With ensemble Monte Carlo (on r²SCAN's valleys corrected by HSE06), we obtain for trigonal GaInAg2O4 (P-3m1) a μe along the field (Monte Carlo, 600 K) of 110 cm²/Vs, an electron ⟨E⟩ at 100 kV/cm, 600 K of 0.113 eV, a 600 K electron v_avg from x = 0 to 50 nm under an applied field of 100 kV/cm of 0.87 10⁷ cm/s and an electron vd at 100 kV/cm, 600 K of 0.95 10⁷ cm/s.

With DFT-HSE06, we obtain for double perovskite barium manganese tungstate a phonon mean free path at which the normalized cumulative κL reaches 0.5 (BTE with HSE06, T = 300 K) of 8.2 nm and a 4ph share of the total scattering rate of heat-carrying phonons at 300 K (HSE06 phonon BTE) of 15.3 %.